Formula; Case; Method; Remark; Electron affinity (EA) from the bulk conduction band minimum, higher-vacuum-level face [eV]; Electron affinity χ of the lower-E_vac face, referenced to the bulk conduction band minimum [eV]
vacuum-separated Hf₀.₅Zr₀.₅O₂ (101) slab containing 5 cation planes and constructed from the tetragonal structure (space group P42/nmc); indexing cell 3.6 × 3.6 × 5.2 Å, alternate-plane Hf/Zr order, substitution per face: 2 × (2 F for one O) per 45 Å²; one-shot HSE06 on r2SCAN+rVV10 orbitals and geometries; "not checked against measurements; the k-mesh can miss a band edge"; 3.85; 3.82